First-principles data

crystal, symmetry, case, method, remark, result
TaC, P63mc, "neutral C vacancy (site 1 of 2), 32-atom cell, Ta-rich", PET-OMAD-S (machine-learned potential), -, formation energy E_f 1.37 eV
rhombohedral hafnium zirconium carbide HfZrC2, R-3m, -, r²SCAN, "doubtful: the k-mesh, or the interpolation on it, may be too coarse", N(E) within ~0.4 eV of E_F 0.079 states/eV per atom